compound, system, functional, remark, result
AlN, "Si_i center, direction-averaged, q = +2, n_def = 1e20 cm⁻³, carrier-phonon scattering not included", HSE06 (partly with r2SCAN force constants) + T-matrix and Boltzmann transport, "the same calculation in r2SCAN missed its lab check on dopants that give free carriers; the defect's scattering is probably a little low; rough, as a distortion around the defect is nearly unstable", lattice thermal conductivity κ_L at 300 K with the defect modeled as a massless force-constant perturbation 116 W/m·K
Mg-doped wurtzite ZnO with Mg on 16.7% of cation sites, "(0001) film, 0% biaxial strain, one Zn40Mg8O48 SQS", PBEsol, not checked against measurements, longitudinal acoustic velocity along c (open circuit) 6.52 km s⁻¹
surface-hydroxylated m-HfO2(001) (7.6 OH_br/nm²), "N atom (in C6H16HfN2; bonded to 2 C and Hf, and to Hf of the surface) of the adsorbed product of the step O-H* + O-Hf(NEtMe)3* → (O)2Hf(NEtMe)2* + HNEtMe (earlier: Hf(NEtMe)4 binds at O-H and loses NEtMe as HNEtMe), areal coverage of 0.95 per square nanometer", PBEsol ΔSCF on r2SCAN+rVV10 geometries, "its lab check passed, but had no case like this; the product may have lower forms", BE(N 1s) relative to E_vac of the surface prior to adsorption (single-line experimental calibration) 402.97 eV
Zn + Se system (two neutral atoms in free space), "head-on impact, CM-frame energies, lowest electronic state obtained", scalar-relativistic ωB97M-V, not checked against measurements, classical turning point at 1000 eV 0.581 angstrom; classical turning point at 3000 eV 0.4046 angstrom
"one Ru atom on free-standing pristine monolayer 1H-WSe2, at 6% biaxial tension", at the highest point of the minimum-energy path through the sheet, r2SCAN+rVV10, -, distance from the sheet's mid-plane 2.43 angstrom; Bader charge of Ru 0.19 e; local magnetic moment on the Ru atom from Hirshfeld partitioning 1.52 μB; total spin moment of the cell 2 μB; shortest Ru–Se distance d_min 2.37 angstrom; shortest Ru–W distance d_min 2.50 angstrom
bare Ru(0001), "reaction HfCl4 → HfCl3* + Cl* at a full inhibitor layer of trimethylamine (bound by NMe3 → C3H8N* + ½ H2; 3.2 per nm²), 1.57 nm² cell", r2SCAN+rVV10, "the inhibitors move aside, over an unknown barrier", QTAIM charge of the reacting Hf atom at the transition state 2.15 e; QTAIM charge of the reacting Cl atom at the transition state -0.60 e
reaction of H2O2 with Si(OSiH3)(OH)2–OSiH3 (model compound for SiO2) in water that cleaves the Si–O linkage but not the reagent's O–O bond, "explicit solvation by 3 further H2O, 1 mol dm⁻³ etchant, by an associative mechanism", ωB97M-V/C-PCM//B3LYP-D4, this method missed its lab check, Gibbs energy ΔG of the post-reactive complex relative to the reactants at infinite separation (25 °C) 48.9 kJ mol⁻¹
amorphous InGaZnO4 (cooled at 270 K/ps), "O atom (bonded to 2 In and 2 Zn; 2.79 Å from the defect) at an O vacancy (charge 0; the missing O was bonded to 1 In, 1 Ga and 2 Zn; nearest metals Ga at 1.5 Å, In at 1.9 Å, Zn at 2.2 Å, Zn at 2.5 Å and In at 3.5 Å)", LAK on r2SCAN geometries, such values missed their lab check; a learned potential made the glass, ¹⁷O quadrupolar coupling constant C_Q 2.20 MHz